Formula & Space group & Theory & Electronic density of states near the Fermi level (within about 0.2 eV) [states/eV per atom] & Mean Fermi speed [10⁵ m/s] \\
\hline
MgScNiCu & F-43m & r²SCAN+rVV10 & 0.634 & 5.617 \\